DFT results

| compound | space group | case | theory | remark | result |
|---|---|---|---|---|---|
| the gas-phase dissociative electron attachment e⁻ + MeSO3H → CH3SO3 + H⁻ | - | parent molecule: methanesulfonic acid | ωB97M-V//ωB97X-D3(BJ) | not checked against measurements | thermochemical threshold energy at 0 K 3.84 eV |
| amorphous SiO₂ with 4.1 OH/nm² | - | reaction O-SiHMe2* + H2O → O-SiMe2(OH)* + H2 (co-reactant's ligand exchange; following O-H* + SiH2Me2 → O-SiHMe2* + H2; the grafted Si is bonded to one O of the surface), 1.45 nm² supercell | rev-vdW-DF2//r2SCAN+rVV10 | not checked against measurements; one patch of a glass that a learned potential made | adsorption energy before reaction (negative if bound) -0.47 eV; reaction energy (from the separated reactants to the separated products) -1.24 eV; reaction energy (from the separated reactants to the separated products, at the best site found) -1.31 eV; reaction energy (from the separated reactants to the adsorbed products, before desorption) -1.28 eV; desorption energy of the gaseous product 0.04 eV |
| monoclinic HfO2 | P21/c | N on O's site next to interstitial H, on the O site with 3 Hf neighbours at a mean 2.08 Å, net spin 1 μB at charge +3 and 0 μB at charge +2, in a metastable form at charge +2 | HISS | one charge is never the lowest (negative U); it has rearranged away from the named sites; the pair isn't bound at some charges; the host also self-traps holes; such values missed their lab check | emission width at 0 K (hole capture at charge +2) 0.59 eV |
| the gas-phase ion-pair formation e⁻ + MoCl3(NH2) → MoCl3⁺ + NH2⁻ + e⁻ | - | - | r2SCAN-D4//ωB97X-D3(BJ) | not checked against measurements | thermochemical threshold energy at 0 K 11.36 eV |
| gas-phase ion-pair formation e⁻ + RuCp(dmpd) → Ru(dmpd)⁺ + Cp⁻ + e⁻ | - | dmpd: 2,4-dimethylpentadienyl | ωB97M-V//ωB97X-D3(BJ) | not checked against measurements | thermochemical threshold energy at 0 K 9.16 eV |
| tungstenite (tungsten disulphide) | P6₃/mmc, no. 194 | Nb_W defect | r2SCAN+rVV10 | - | Bader charge of the Nb atom (defect charge -1) 1.65 e |
| CH3N adsorbed on Si-terminated CoSi2(111) | - | - | optB88-vdW//rev-vdW-DF2 | the same calculation in rev-vdW-DF2 missed its lab check | formation energy (against CH4(g), NH3(g) and H2(g)) 1.03 eV |
| elementary step Al(CH₂CHCH₂)(CH₃)* → Al(CH₂CHCH₂)* + CH₃* on IrAl(110) with mixed Al/Ir termination | - | - | harmonic transition-state theory on RPBE//rev-vdW-DF2 | the saddle has no imaginary mode on a rigid slab | log10 of the forward rate constant in s⁻¹ (200 °C) 0.9; log10 of the forward rate constant in s⁻¹ (300 °C) 2.9; log10 of the forward rate constant in s⁻¹ (400 °C) 4.4; log10 of the backward rate constant in s⁻¹ (300 °C, per site at unit coverages) 7.9 |
| amorphous Al2O3 with 7.2 OH per nm² | - | reaction O-H* + HfCl4 → O-HfCl3* + HCl at a full inhibitor layer of butylphosphonic acid (bound by BuPO3H2 + OH* → PC4H10O3* + H2O; 5.4 per nm²), less one molecule per cell,, 1.11 nm² cell, gas at 10 Pa | transition-state theory on r2SCAN+rVV10 | not checked against measurements; from a constrained structure, not a true saddle; one patch of a glass that a learned potential made; the products lie above the transition state; the reference layer relaxed to a lower form; the slab has a lower form; the top may be a constrained point on the way into the layer; with estimated vibrations | log10 of the prefactor of the reaction from the adsorbed state in s⁻¹ (250 °C) 13.1; log10 of the rate constant of the reaction from the adsorbed state in s⁻¹ (250 °C) 6.2 |
| neutral F atom interacting with a neutral K atom in vacuum | - | head-on impact, CM-frame energies, lowest electronic state obtained | scalar-relativistic ωB97M-V | not checked against measurements | distance of closest approach (at 1000 eV) 0.366 Å; distance of closest approach (at 3000 eV) 0.2243 Å |
| the Si adatom on Si/Ta-terminated CuAl2-type Ta2Si(101) | - | ideal cut, lowest-energy termination | RPBE | not checked against measurements; this ideal face wouldn't be stable in equilibrium | effective formation energy (against the bulk, stoichiometric crystal at 300 °C) -1.35 eV |
| bare Mo(110) slab | - | reaction Hf(NMe2)4 → C8H23HfN4* + H* (by C-H scission; Hf(NMe2)4 = tetrakis(dimethylamido)hafnium) at a full inhibitor layer of (dimethylamino)trimethylsilane (bound by SiMe3(NMe2) → SiC5H14N* + ½ H2; 2.0 per nm²), less one molecule per cell,, 1.54 nm² slab cell, gas phase at 10 Pa | transition-state theory on r2SCAN+rVV10 | not checked against measurements; assumes that the H is carried off; with estimated vibrations | log10 of the net rate per site in s⁻¹, ignoring competing reactions (150 °C) 4.1; log10 of the net rate per site in s⁻¹, ignoring competing reactions (250 °C) 4.1; log10 of the net rate per site in s⁻¹, ignoring competing reactions (350 °C) 4.0 |